Computed values

BeSe (#194), 4 GPa by HSE → volume 14.0 Å³/atom
Fe$_3$MnNi$_8$ (#69) by MEAM (force field) → shear modulus (Hill average) 74.63 GPa, Young's modulus (Hill average) 196.5 GPa, Poisson's ratio (Hill average) 0.317, longitudinal speed of sound in a polycrystal 5.744 km/s, transverse speed of sound in a polycrystal 2.975 km/s, elastic Debye temperature 441.1 K
BrH$_3$Yb$_2$ (#164), keeping the Eu$_2$H$_3$Br lattice by HSE (remark: 4f levels left out) → calculated band gap 2.58 eV
P$_2$Pt$_2$Y (#129) by r²SCAN → density of states within about 0.2 eV of the Fermi level 0.219 states/eV per atom